Computed values

1. InP0.6875As0.3125/In0.5Al0.5As0.3125P0.6875 grown on InP(001): HSE06 + SOC conduction band step from InP0.6875As0.3125 to In0.5Al0.5As0.3125P0.6875 0.587 eV, valence band step from In0.5Al0.5As0.3125P0.6875 to InP0.6875As0.3125 0.204 eV, calculated band gap of InP0.6875As0.3125 1.02 eV, calculated band gap of In0.5Al0.5As0.3125P0.6875 1.81 eV
2. GaN/In0.1875Al0.625Ga0.1875N grown on GaN(10−10): HSE06 + SOC conduction band step from GaN to In0.1875Al0.625Ga0.1875N 0.137 eV, calculated band gap of GaN 3.22 eV, calculated band gap of In0.1875Al0.625Ga0.1875N 3.64 eV
3. Al0.5In0.5As/InP0.375As0.625 grown on InP(001): HSE06 + SOC conduction band step from Al0.5In0.5As to InP0.375As0.625 -0.519 eV, valence band step from InP0.375As0.625 to Al0.5In0.5As -0.214 eV, calculated band gap of Al0.5In0.5As 1.43 eV, calculated band gap of InP0.375As0.625 0.697 eV
4. Cd0.875Zn0.125Te/Mg0.6875Hg0.3125Te grown on Zn0.25Cd0.75Te(001): HSE06 + SOC conduction band step from Cd0.875Zn0.125Te to Mg0.6875Hg0.3125Te 0.0747 eV, valence band step from Mg0.6875Hg0.3125Te to Cd0.875Zn0.125Te 0.259 eV, calculated band gap of Cd0.875Zn0.125Te 1.30 eV, calculated band gap of Mg0.6875Hg0.3125Te 1.64 eV
5. GaSb/Al0.375In0.625As grown on GaSb(001): HSE06 + SOC conduction band step from GaSb to Al0.375In0.625As -0.419 eV, valence band step from Al0.375In0.625As to GaSb 0.628 eV, calculated band gap of GaSb 0.589 eV, calculated band gap of Al0.375In0.625As 0.798 eV
6. Zn0.875Mg0.125O/Zn0.75Cd0.25O grown on Zn0.875Mg0.125O(10−10): HSE06 + SOC conduction band step from Zn0.875Mg0.125O to Zn0.75Cd0.25O -0.653 eV, calculated band gap of Zn0.875Mg0.125O 2.74 eV, calculated band gap of Zn0.75Cd0.25O 1.92 eV
7. Ga0.625In0.375As/In0.125Al0.4375Ga0.4375As grown on In0.375Al0.625As(001): HSE06 + SOC conduction band step from Ga0.625In0.375As to In0.125Al0.4375Ga0.4375As 0.556 eV, valence band step from In0.125Al0.4375Ga0.4375As to Ga0.625In0.375As 0.171 eV, calculated band gap of Ga0.625In0.375As 0.726 eV, calculated band gap of In0.125Al0.4375Ga0.4375As 1.45 eV
8. In0.1875Al0.8125As0.8125Sb0.1875/In0.25Al0.25Ga0.5P0.5625Sb0.4375 on InP(001): HSE06 + SOC conduction band step from In0.1875Al0.8125As0.8125Sb0.1875 to In0.25Al0.25Ga0.5P0.5625Sb0.4375 -0.0263 eV, valence band step from In0.25Al0.25Ga0.5P0.5625Sb0.4375 to In0.1875Al0.8125As0.8125Sb0.1875 -0.361 eV, calculated band gap of In0.1875Al0.8125As0.8125Sb0.1875 1.69 eV, calculated band gap of In0.25Al0.25Ga0.5P0.5625Sb0.4375 1.30 eV
9. GaAs/AlAs on AlAs(001): HSE06 + SOC conduction band step from GaAs to AlAs 0.118 eV, valence band step from AlAs to GaAs 0.603 eV, calculated band gap of GaAs 1.27 eV, calculated band gap of AlAs 1.99 eV; vs expt.: the interface of AlAs with GaAs: valence band offset 0.4 eV (in size, (110) face, GaAs grown on AlAs, approximate, XPS); the interface of GaAs with AlAs: conduction band offset 0.29 eV (AlAs's edge is the higher, 300 K)
10. PbTi0.25Zr0.75O3/Sr0.5Pb0.5Hf0.75Ti0.25O3 grown on PbTi0.25Zr0.75O3(001): a dielectric-dependent hybrid + SOC (remark: this method failed a lab check: barrier for electrons) conduction band step from PbTi0.25Zr0.75O3 to Sr0.5Pb0.5Hf0.75Ti0.25O3 0.263 eV
11. SrTi0.5Zr0.5O3/SrHf0.5Zr0.5O3 grown on SrTi0.5Zr0.5O3(001): a dielectric-dependent hybrid + SOC (remark: this method failed a lab check: barrier for electrons) conduction band step from SrTi0.5Zr0.5O3 to SrHf0.5Zr0.5O3 1.21 eV
12. Hg0.6875Cd0.0625Mg0.25S0.6875Te0.3125/Zn0.375Cd0.0625Mg0.5625Se0.8125Te0.1875 on ZnTe(110): HSE06 + SOC conduction band step from Hg0.6875Cd0.0625Mg0.25S0.6875Te0.3125 to Zn0.375Cd0.0625Mg0.5625Se0.8125Te0.1875 1.12 eV, valence band step from Zn0.375Cd0.0625Mg0.5625Se0.8125Te0.1875 to Hg0.6875Cd0.0625Mg0.25S0.6875Te0.3125 0.384 eV, calculated band gap of Hg0.6875Cd0.0625Mg0.25S0.6875Te0.3125 0.714 eV, calculated band gap of Zn0.375Cd0.0625Mg0.5625Se0.8125Te0.1875 2.22 eV
13. In0.625Al0.3125Ga0.0625As/Ga0.4375Al0.5625Sb grown on GaSb(001): HSE06 + SOC conduction band step from In0.625Al0.3125Ga0.0625As to Ga0.4375Al0.5625Sb 0.967 eV, valence band step from Ga0.4375Al0.5625Sb to In0.625Al0.3125Ga0.0625As -0.410 eV, calculated band gap of In0.625Al0.3125Ga0.0625As 0.675 eV, calculated band gap of Ga0.4375Al0.5625Sb 1.23 eV
14. In0.3125Al0.3125Ga0.375N/Al0.5Ga0.5N on GaN(0001): HSE06 + SOC conduction band step from In0.3125Al0.3125Ga0.375N to Al0.5Ga0.5N 1.04 eV, calculated band gap of In0.3125Al0.3125Ga0.375N 2.72 eV, calculated band gap of Al0.5Ga0.5N 4.12 eV
15. Hg0.125Zn0.4375Cd0.4375S0.4375Te0.5625/Hg0.125Mg0.875S0.25Se0.4375Te0.3125 on ZnTe(001): HSE06 + SOC conduction band step from Hg0.125Zn0.4375Cd0.4375S0.4375Te0.5625 to Hg0.125Mg0.875S0.25Se0.4375Te0.3125 0.273 eV, valence band step from Hg0.125Mg0.875S0.25Se0.4375Te0.3125 to Hg0.125Zn0.4375Cd0.4375S0.4375Te0.5625 0.624 eV, calculated band gap of Hg0.125Zn0.4375Cd0.4375S0.4375Te0.5625 1.24 eV, calculated band gap of Hg0.125Mg0.875S0.25Se0.4375Te0.3125 2.14 eV
16. GaSb0.625As0.375/Al0.125Ga0.875As0.375Sb0.625 grown on GaSb0.625As0.375(001): HSE06 + SOC conduction band step from GaSb0.625As0.375 to Al0.125Ga0.875As0.375Sb0.625 0.0822 eV, valence band step from Al0.125Ga0.875As0.375Sb0.625 to GaSb0.625As0.375 0.0419 eV, calculated band gap of GaSb0.625As0.375 0.616 eV, calculated band gap of Al0.125Ga0.875As0.375Sb0.625 0.741 eV